Simulation summary

With a mean-field microkinetic model on rev-vdW-DF2 (worse than guessing on published processes), we obtain for thermal ALD of ScSi on Sc/Si-terminated ScSi(010) (axes c < a < b) from ScCp3, then SiHCl3, then H2 (doses: 10 Pa for 2 s then 100 Pa for 10 s then 100 Pa for 10 s, with 5 s purges) (remark: this model missed its lab check; the model has no silicide that is richer in Si; the precursor already loosens a ligand as it lands; the model has no sink for the precursor's carbon, so any that stays limits growth; some by-products' volatility is assumed; by-products leave only because the model's crowding weakens their binding; self-limited growth, with solid C favoured) a net Sc growth per cycle (400 °C) of 0.15 atoms/nm².